DFT results

amorphous In2O3, In atom (bonded to 5 O; 3.79 Å from the defect) at interstitial H (charge -1; as H on metal; nearest metals In at 1.9 Å, In at 2.0 Å, In at 2.8 Å, In at 2.8 Å and In at 3.3 Å) / LAK on r²SCAN geometries (remark: such values missed their lab check, which had only other elements; a learned potential made the glass; usually not the lowest form at this charge) / nuclear quadrupole interaction constant C_Q(¹¹⁵In) 159 MHz
bare Ir(111) following nitrogen adsorption, 3.9 × 10¹⁴ cm⁻² N added, reaction NH3(g) → N(surface) + 3/2 H2(g), in-plane supercell area: 0.76 nm2 / r²SCAN+rVV10 (remark: this method missed its lab check) / average reaction energy from zero to this coverage 0.75 eV
perovskite SrTiO3 with 1 Hf for Ti in 4 formula units, (111) film at -2% biaxial strain, space group P1, pseudocubic axes a ≤ b ≤ c, single domain at 0 K and fixed strain / DFT-LDA (remark: the same calculation in r2SCAN+rVV10 missed its lab check; for one orientation of the dopants; the cell is polar, so this may be a frozen ferroelectric's response; omits the quantum motion that keeps real SrTiO3 non-polar) / mean static dielectric constant ε0 147 / static k value in the film thickness direction 171 / zero-frequency relative permittivity along a 192 / b-axis static dielectric constant 151 / εc(0) 96.8
OH⁻ attack on cluster-modeled low-k organosilicate (Si(CH3)2(OH)-CH3) in water with Si-C bond rupture, microsolvated by 3 additional H2O, c(etchant) = 1 mol/L, direct path without an adduct / LC-ωPBE-D3(BJ)/SMD//B3LYP-D4 (remark: this method missed its lab check; the change with temperature is unreliable; B3LYP-D4 and ωB97M-V disagree, so the saddle may be misplaced) / log10 of the Eyring rate constant per bond (s⁻¹) at 80 °C and 1 M etchant -12.4
wurtzite AlN (P63mc) / r2SCAN meta-GGA / on-site force constant of Al along the softest direction 20.8 eV/Å² / intermediate principal on-site spring constant k_mid of aluminum 23.0 eV/Å² / Al self-force constant along the stiffest principal axis 23.0 eV/Å²
silanol-terminated SiO2 (α-cristobalite, (101) face) with 4.9 single ≡Si–OH sites per nm², surface O atom (bonded to H and Si, and to Ru of the adsorbate; level with the adsorbate-free surface's top heavy atom) beside the adsorbed product of the step O-H* + RuCp2 → O-Ru(C5H5)* + CpH, at a coverage of 0.61/nm² / PBEsol ΔSCF on r²SCAN+rVV10 geometries (remark: its lab check passed, but had no case like this; the product may have lower forms) / O 1s binding energy (referenced to the vacuum level of the adsorbate-free surface, calibrated to one measured line) 539.19 eV / O 1s CLS relative to the substrate component 1.25 eV
Sr-doped monoclinic HfO2 (P21/c) with Sr on 6.25% of cation sites and charge-compensating vacancies on 3.12% of O sites, in-plane cell vectors of the polar phase's (111) plane scaled by 0% biaxial strain, own orientation of lowest energy, one special quasi-random Hf30Sr2O62 cell / r²SCAN+rVV10 (remark: not checked against measurements; the monoclinic phase is strongly distorted) / shortest edge length of the pseudo-cubic unit cell 5.088 Å / intermediate pseudocubic lattice constant 5.175 Å / longest edge of the pseudocubic cell 5.379 Å
AlN (wurtzite), Gd content 8.33% of cation sites, ε = 0% (biaxial), (0001) film, Al44Gd4N48 SQS supercell, collective wurtzite-to-wurtzite inversion via the layered-hexagonal geometry / r²SCAN+rVV10 (remark: 4f levels left out) / transition-state cell volume normalised by the number of cation sites 19.83 Å^3 / c/a ratio at the transition state 1.439 / calculated electronic band gap (at the transition state) 2.9 eV
MgAl2O4 spinel, B_Al / DD-RSH-CAM (remark: the carriers may be the host's own; a charge may not be stable; the host's gap may be too wide) / transition level (4+/3+) above Ev 0.74 eV / transition level (4+/3+) below Ec 8.50 eV
BN (F-43m), V_B-V_N associate, charge +1, spin 1/2, about Cs symmetry, nucleus: B with 4 N at 1.47 to 1.60 Å, 3.06 Å from the atom with the most spin, mean of 2 alike / HSE06 hybrid DFT (remark: in a test radical the isotropic part was over 25% off the all-electron value) / isotropic hyperfine parameter a for ¹¹B -3.80 MHz / dipolar hyperfine coupling T of ¹¹B (A∥ = a_iso + 2T) 0.75 MHz
alpha-Al2O3, Cr_i / r2SCAN meta-GGA / nearest-neighbor Cr-O distance (charge state +2) 1.98 Å / nearest-neighbor Cr-O distance (charge state +1) 2.04 Å / nearest-neighbor Cr-O distance (charge state 0) 2.11 Å
clean Mo(110), reaction MoCl5 → MoCl4* + Cl* at a full inhibitor layer of butanoic acid (bound by nPrCOOH → C4H7O* + O* + ½ H2; 3.9 per nm²), 1.54 nm² periodic slab model / optB88-vdW//r²SCAN+rVV10 (remark: not checked against measurements; other bonds change too; the inhibitors move aside, over an unknown barrier) / reaction energy with the products still adsorbed, referenced to the separated reactants -1.30 eV